Calculated properties

| crystal | symmetry | case | functional | distance from the Br atom to its nearest neighbour, Ge (charge +1) [Å] | displacement of the Br atom from the lattice site (charge +1) [Å] |
|---|---|---|---|---|---|
| triclinic Ge$_4$Se$_3$S | P-1 | point defect Br$_\text{S}$, alloy with an ordered atomic arrangement | DD-RSH-CAM | 2.65 | 0.05 |